First-principles data

- Fe6GeSi (P4/mmm, No. 123), -1% (001) biaxial strain: r²SCAN calculated band gap E_g 0.00 eV
- AgAl5S8 (F-43m, No. 216), at 6 GPa: PBE+D3(BJ) calculated band gap E_g 1.56 eV
- NiIn3 (Immm): r²SCAN calculated band gap E_g 0.00 eV
- In4YSc3N8 (P3m1, No. 156), (11-20)-plane biaxial strain: -3%, cell clamped out of plane: GGA-PBEsol calculated band gap E_g 0.96 eV